According to HSE, Rb2LuGaBr6 (R-3) has an effective mass of electrons of 0.65 m₀.

According to r²SCAN, AgCu2Ga (P4/mmm) (on the lattice of RhCu2Ga) has an average nearest-neighbor distance of 2.544 Å and a mean bond length between the Ag site and its 12 nearest neighbours of 2.619 Å.

At the r²SCAN level, cubic TiRh₂Zn intermetallic (#225) shows a ρ(300 K) of 12.6 μΩ cm.

According to GGA-PBEsol, monoclinic ordered Cs₀.₅Rb₀.₅KAuSb (#6) (-1.5% biaxial strain in the (001) plane) has an energy difference ΔE with respect to the unstrained lattice of 0.694 meV atom⁻¹ and an average in-plane stress (tensile positive) of -0.209 GPa.

At the PET-MAD-S 1.6 (machine-learned potential) level, tetragonal CaPtN (calcium platinum nitride) (#123) shows a compression modulus of 108 GPa.

At the GGA-PBEsol level, orthorhombic tungsten diphosphide (+4.5% shear strain between [010] and [100]) shows a DOS within ~0.2 eV of EF of 0.180 states/eV per atom, a direction-averaged ωp of 2.285 eV, a direction-averaged resistivity scaling figure of merit (ρ0λ) of 41.18 10⁻¹⁶ Ω m², an energy difference ΔE with respect to the unstrained lattice of 12.40 meV atom⁻¹ and a shear stress τ of 6.088 GPa.

According to GGA-PBEsol, rhombohedral Sc₆WO₁₂ (scandium tungsten oxide) (#148) (+1.8% shear strain between [1-100] and [0001]) has a wavenumber of the lowest-lying optical phonon at the Brillouin zone centre (negative if imaginary) of 129.3 1/cm.

According to PET-OMat-S (machine-learned potential), cubic VPd₃Se₄ (vanadium palladium selenide) (#215) has a GH of 10.07 GPa, an isotropic Young's modulus in the Voigt–Reuss–Hill (VRH) scheme of 27.38 GPa, a stiffness matrix element C11 of 56.75 GPa, a stiffness matrix element C12 of 20.28 GPa, a stiffness matrix element C44 of 6.62 GPa and a Poisson's ratio (Hill) of 0.359.